[PET-OMat-S (machine-learned potential)] Sb3AsAg4Se8 [R-3m]: cell volume per atom = 23.6 Å³ per atom
[HISS+SOC] BiSbSe3 [Pmn2_1]: calculated largest gap near EF = 1.083 eV, calculated HOMO-LUMO gap = 1.083 eV
[LDA] LiScI4 [C2/m], sheet, 2 layers: electron affinity χ = 4.86 eV
[HSE12] EuTiO3Cl, (100)-oriented film, about 9 Å thick: max. atomic spin moment ms = 5.928 Bohr magnetons
[optB88-vdW] FePd6Zn5 [C2/m], (100) surface plane, 6.5 Å film: WF = 4.58 eV
[r²SCAN+D3(BJ)] BaVS3 [C2221]: DOS near EF (about ±0.2 eV) = 0.341 states/eV per atom, spin polarization near the Fermi level = 78.32 %, max. atomic spin moment ms = 1.020 Bohr magnetons
[rev-vdW-DF2] LaAg6Al6 [C2/m], neutral B interstitial, 26-atom cell, from the pure elements (remark: doubtful: it includes the strain energy of another functional's geometry): formation energy E_f = 1.66 eV
[r2SCAN] Ga12Al9Ge2P19 [P3], far pair: length of lattice vector a = 10.27 Å, length of lattice vector c = 9.506 Å, shortest Ge–Ge distance = 6.725 Å